La7PtCl12 (R-3, No. 148) by r2SCAN+rVV10 -> intraband plasma frequency 1.07 eV, root-mean-square Fermi velocity 2.73 ×10⁵ m/s, ρ0λ product 122 ×10⁻¹⁶ Ω m², lowest plasma frequency ωp 0.24 eV, largest intraband plasma frequency 1.82 eV, product of resistivity and electron mean free path along the most favourable axis 42.7 ×10⁻¹⁶ Ω m²
Rh2PtSn4 (C2/m, No. 12) by DFT-r2SCAN -> intraband plasma frequency 4.30 eV, root-mean-square Fermi velocity 6.63 ×10⁵ m/s, ρ0λ product 18.3 ×10⁻¹⁶ Ω m², lowest plasma frequency ωp 3.18 eV, largest intraband plasma frequency 4.91 eV, product of resistivity and electron mean free path along the most favourable axis 14.8 ×10⁻¹⁶ Ω m²
Ba8PdAgAu2 (P2/m, No. 10) by DFT-r2SCAN -> intraband plasma frequency 2.00 eV, root-mean-square Fermi velocity 3.07 ×10⁵ m/s, ρ0λ product 41.1 ×10⁻¹⁶ Ω m², lowest plasma frequency ωp 1.76 eV, largest intraband plasma frequency 2.18 eV, product of resistivity and electron mean free path along the most favourable axis 34.4 ×10⁻¹⁶ Ω m²
Mn3FeIr12 (P4/mmm, No. 123) by DFT-r2SCAN -> intraband plasma frequency 4.88 eV, root-mean-square Fermi velocity 3.76 ×10⁵ m/s, ρ0λ product 8.74 ×10⁻¹⁶ Ω m², lowest plasma frequency ωp 4.12 eV, largest intraband plasma frequency 5.22 eV, product of resistivity and electron mean free path along the most favourable axis 7.80 ×10⁻¹⁶ Ω m²
Sr2CuGe2 (C2/m, No. 12) by DFT-r2SCAN -> intraband plasma frequency 2.45 eV, root-mean-square Fermi velocity 3.38 ×10⁵ m/s, ρ0λ product 30.3 ×10⁻¹⁶ Ω m², lowest plasma frequency ωp 1.58 eV, largest intraband plasma frequency 3.32 eV, product of resistivity and electron mean free path along the most favourable axis 19.4 ×10⁻¹⁶ Ω m²
Zr3GeAs2 (Immm, No. 71) by DFT-r2SCAN -> intraband plasma frequency 5.04 eV, root-mean-square Fermi velocity 6.61 ×10⁵ m/s, ρ0λ product 13.2 ×10⁻¹⁶ Ω m², lowest plasma frequency ωp 4.80 eV, largest intraband plasma frequency 5.35 eV, product of resistivity and electron mean free path along the most favourable axis 12.4 ×10⁻¹⁶ Ω m²
La8P3SeS4 (R-3m, No. 166) by r2SCAN+rVV10 -> intraband plasma frequency 3.96 eV, root-mean-square Fermi velocity 6.22 ×10⁵ m/s, ρ0λ product 20.5 ×10⁻¹⁶ Ω m², lowest plasma frequency ωp 3.88 eV, largest intraband plasma frequency 4.13 eV, product of resistivity and electron mean free path along the most favourable axis 19.3 ×10⁻¹⁶ Ω m²
NbPd9Bi2 (P4/mmm, No. 123) by DFT-r2SCAN -> intraband plasma frequency 3.03 eV, root-mean-square Fermi velocity 3.21 ×10⁵ m/s, ρ0λ product 19.8 ×10⁻¹⁶ Ω m², lowest plasma frequency ωp 2.54 eV, largest intraband plasma frequency 3.24 eV, product of resistivity and electron mean free path along the most favourable axis 17.2 ×10⁻¹⁶ Ω m²
La2B3Cl (P-6m2, No. 187) by DFT-r2SCAN -> intraband plasma frequency 1.65 eV, root-mean-square Fermi velocity 2.04 ×10⁵ m/s, ρ0λ product 42.6 ×10⁻¹⁶ Ω m², lowest plasma frequency ωp 1.63 eV, largest intraband plasma frequency 1.68 eV, product of resistivity and electron mean free path along the most favourable axis 33.7 ×10⁻¹⁶ Ω m²
Pd7Pt5 (C2/m, No. 12) by DFT-r2SCAN -> intraband plasma frequency 5.94 eV, root-mean-square Fermi velocity 3.83 ×10⁵ m/s, ρ0λ product 6.01 ×10⁻¹⁶ Ω m², lowest plasma frequency ωp 4.81 eV, largest intraband plasma frequency 6.59 eV, product of resistivity and electron mean free path along the most favourable axis 5.32 ×10⁻¹⁶ Ω m²
Zr3Ni6Zn2 (Im-3m, No. 229) by DFT-r2SCAN -> intraband plasma frequency 2.26 eV, root-mean-square Fermi velocity 2.17 ×10⁵ m/s, ρ0λ product 22.4 ×10⁻¹⁶ Ω m²
WRhPt3 (C2/c, No. 15) by DFT-r2SCAN -> intraband plasma frequency 3.29 eV, root-mean-square Fermi velocity 2.72 ×10⁵ m/s, ρ0λ product 13.7 ×10⁻¹⁶ Ω m², lowest plasma frequency ωp 2.64 eV, largest intraband plasma frequency 3.64 eV, product of resistivity and electron mean free path along the most favourable axis 11.5 ×10⁻¹⁶ Ω m²
Mg4Zn2Al (R-3m, No. 166) by DFT-r2SCAN -> intraband plasma frequency 6.65 eV, root-mean-square Fermi velocity 9.71 ×10⁵ m/s, ρ0λ product 11.3 ×10⁻¹⁶ Ω m², lowest plasma frequency ωp 6.28 eV, largest intraband plasma frequency 6.83 eV, product of resistivity and electron mean free path along the most favourable axis 10.7 ×10⁻¹⁶ Ω m²
Hf3V4P4 (Immm, No. 71) by DFT-r2SCAN -> intraband plasma frequency 2.44 eV, root-mean-square Fermi velocity 2.37 ×10⁵ m/s, ρ0λ product 21.4 ×10⁻¹⁶ Ω m², lowest plasma frequency ωp 2.22 eV, largest intraband plasma frequency 2.82 eV, product of resistivity and electron mean free path along the most favourable axis 15.8 ×10⁻¹⁶ Ω m²
ScCo6Al5 (Cmmm, No. 65) by DFT-r2SCAN -> intraband plasma frequency 3.35 eV, root-mean-square Fermi velocity 5.21 ×10⁵ m/s, ρ0λ product 24.1 ×10⁻¹⁶ Ω m², lowest plasma frequency ωp 2.82 eV, largest intraband plasma frequency 3.65 eV, product of resistivity and electron mean free path along the most favourable axis 20.4 ×10⁻¹⁶ Ω m²
MnIr2 (Pnma) by DFT-r2SCAN -> intraband plasma frequency 2.66 eV, root-mean-square Fermi velocity 2.33 ×10⁵ m/s, ρ0λ product 17.9 ×10⁻¹⁶ Ω m², lowest plasma frequency ωp 2.14 eV, largest intraband plasma frequency 3.46 eV, product of resistivity and electron mean free path along the most favourable axis 11.2 ×10⁻¹⁶ Ω m²